Density: theory against experiment

Cu2Mn3O8 (C2/m): calculated: r2SCAN+U 5.33 g/cm³; HSE06 5.34 g/cm³; PBE 5.22 g/cm³ | lab: 5.23 g/cm³ (monoclinic, single crystal, directly measured density, not X-ray)
CsWCl6 (C2/c): calculated: PBE 3.37 g/cm³; r2SCAN 3.71 g/cm³; r2SCAN+U 3.68 g/cm³ | lab: 3.82 g/cm³ (single crystal)
LiMnO4·3H2O (P63mc): calculated: derived from the RPA on the volume (on r2SCAN's orbitals) 2.179 g/cm³; r2SCAN 2.19 g/cm³; r2SCAN+rVV10 2.28 g/cm³ | lab: 2.06 g/cm³
perovskite DyCrO3: calculated: r2SCAN 8.02 g/cm³; PBE 7.87 g/cm³; r2SCAN+rVV10 8.09 g/cm³ | lab: 7850 kg/m³, or 7.85 g/cm³